First-principles data

At the r2SCAN with spin–orbit coupling level, Ca3MnO4 [C2/m] shows a magnetocrystalline anisotropy constant of 0.013 MJ/m³ and an E_MCA of 0.0086 meV per magnetic atom.